Formula & Space group & System & Functional & Result \\
\hline
BaAu3Si & R3m & - & r²SCAN+SOC & D(E) averaged from about 0.2 eV below to about 0.2 eV above E$_{F}$ 0.311 states/eV per atom \\
Zr$_{2}$Co$_{2}$Sn & P4/mbm & (100)-oriented surface, 3.5 Å thick film & DFT-LDA & D(E) averaged from about 0.2 eV below to about 0.2 eV above E$_{F}$ 1.008 states/eV per atom \\
Fe$_{2}$Al & I4$_{1}$/amd & (110)-oriented surface, 5.0 Å thick film & HISS & D(E) averaged from about 0.2 eV below to about 0.2 eV above E$_{F}$ 0.273 states/eV per atom; DOS spin polarization near E$_{F}$ 13.50 %; maximum atom-resolved spin moment 3.178 μ_B \\
YOs2Si2 & I4/mmm & (100) surface, 4.1 Å film & GGA-PBEsol & D(E) averaged from about 0.2 eV below to about 0.2 eV above E$_{F}$ 0.988 states/eV per atom \\